Simulation summary

## monoclinic CoGeZr2 in P2_1/m, monoclinic
r2SCAN+rVV10 results
ΔH_f: -0.61 eV/atom

## hexagonal BaCdSn in P6_3/mmc, hexagonal
PBEsol results
ΔH_f: -0.58 eV/atom